{"compound": "Cd3Be3S2Se4", "space_group": "P3m1, trigonal", "method": "HSE06", "formation energy [eV/atom]": -0.73}
{"compound": "FeCo2Rh", "space_group": "I-4m2", "method": "PBEsol", "formation energy [eV/atom]": 0.06}
{"compound": "CdIr2Ga2", "space_group": "P4/mbm, tetragonal", "method": "vdW-DF2", "remark": "doubtful: it includes the strain energy of another functional's geometry", "formation energy [eV/atom]": -0.01}
{"compound": "V5Ta", "space_group": "P-62m, hexagonal", "method": "r²SCAN", "formation energy [eV/atom]": 0.30}
{"compound": "AgGaTe2", "space_group": "I4/mcm", "method": "vdW-DF-cx", "formation energy [eV/atom]": -0.03, "measured": "AgGaTe2 (I-42d): formation enthalpy -0.3633 eV/atom"}
{"compound": "LaLiCdAs2", "space_group": "P3m1, trigonal", "method": "HSE06", "formation energy [eV/atom]": -1.07}
{"compound": "cubic K3ScF6", "space_group": "Fm-3m", "method": "LDA", "formation energy [eV/atom]": -3.45}
{"compound": "Hf4C3N", "space_group": "Cmmm, orthorhombic", "method": "rSCAN", "remark": "doubtful: it includes the strain energy of another functional's geometry", "formation energy [eV/atom]": -1.46}
{"compound": "MgZnSiAl2", "space_group": "I4mm, tetragonal", "method": "LDA", "remark": "doubtful: it includes the strain energy of another functional's geometry", "formation energy [eV/atom]": 0.01}
{"compound": "KTe3", "space_group": "C2/m, monoclinic", "method": "PBEsol", "formation energy [eV/atom]": -0.37}
{"compound": "FeAg3C6N6", "space_group": "P-31m, trigonal", "method": "MACE-MPA-0 (machine-learned potential)", "formation energy [eV/atom]": 0.31}
{"compound": "Ni8AgAu", "space_group": "P2/m, monoclinic", "method": "HSE06", "remark": "doubtful: it includes the strain energy of another functional's geometry", "formation energy [eV/atom]": 0.03}
{"compound": "AgZnVO4", "space_group": "I-4", "method": "r²SCAN", "formation energy [eV/atom]": -1.82}
{"compound": "Co3PdNi2", "space_group": "P2/m, monoclinic", "method": "LDA", "remark": "doubtful: it includes the strain energy of another functional's geometry", "formation energy [eV/atom]": 0.11}
{"compound": "BaCaCu8Sb4", "space_group": "C2/m, monoclinic", "method": "MACE-MPA-0 (machine-learned potential)", "formation energy [eV/atom]": -0.22}
{"compound": "Hf10PdPt", "space_group": "C2/m, monoclinic", "method": "LDA", "remark": "doubtful: it includes the strain energy of another functional's geometry", "formation energy [eV/atom]": -0.22}
{"compound": "ordered W0.25Mo0.75Se2", "space_group": "P-6m2, hexagonal", "method": "LAK", "remark": "doubtful: it includes the strain energy of another functional's geometry", "formation energy [eV/atom]": -0.60}
{"compound": "RbYIn2Cl6", "space_group": "R3, rhombohedral", "method": "r²SCAN+rVV10", "remark": "doubtful: it includes the strain energy of another functional's geometry", "formation energy [eV/atom]": -1.90}
{"compound": "CsPo", "space_group": "Fm-3m, cubic", "method": "PBEsol", "formation energy [eV/atom]": -0.24}
{"compound": "SnMo3S7Te", "space_group": "P3m1, trigonal", "method": "r²SCAN+D3(BJ)", "formation energy [eV/atom]": -0.67}
{"compound": "PdO2F2", "space_group": "P-1", "method": "rev-vdW-DF2", "formation energy [eV/atom]": -0.87}
{"compound": "CsNa2OCl", "space_group": "P4/mbm", "method": "PBEsol", "formation energy [eV/atom]": -1.38}
{"compound": "ScRh5Sb", "space_group": "P4/mmm, tetragonal", "method": "MS-PBEl", "remark": "doubtful: it includes the strain energy of another functional's geometry", "formation energy [eV/atom]": -0.40}
{"compound": "Fe2Ni12GaGe", "space_group": "I4/mmm, tetragonal", "method": "r²SCAN", "remark": "doubtful: it includes the strain energy of another functional's geometry", "formation energy [eV/atom]": -0.19}